Computed values

Formula & Space group & System & Method & Calculated band gap [eV] \\
\hline
TlYZrS6 & C2/m & - & r2SCAN+rVV10 & 1.44 \\
Cl2 F4 In3 Ti1 & P4/mmm, No. 123 & - & r2SCAN+U & 0.43 \\
Cu5ScS4 & P2/m & - & DD-r2SCANH with spin-orbit coupling & 1.56 \\
F3 Sr1 Tl1 & P4/nmm, No. 129 & - & HSE & 4.92 \\
ordered K$_{0.5}$Li$_{0.5}$MgP & P4/nmm, No. 129 & - & r2SCANh & 2.71 \\
Cu1 Hf1 Se3 Tl1 & Cmcm, No. 63 & - & HSE & 1.31 \\
Ag3 Cl7 Na4 & I4/mmm, No. 139 & - & r2SCAN+rVV10 & 2.08 \\
NaClF2 & P3121 & start: r²SCAN & GW (G0W0 from r2SCAN) & 7.21 \\
Cl6 K1 Ni2 Tl1 & Fm$\bar{3}$m, No. 225 & - & HSE & 3.17 \\
Rb2 S4 Zn3 & Ibam, No. 72 & - & HSE & 3.73 \\
Cl4 Th1 & I422, No. 97 & - & HSE & 4.10 \\
Br6 Cu2 Pd1 & P$\bar{3}$, No. 147 & - & HSE & 0.93 \\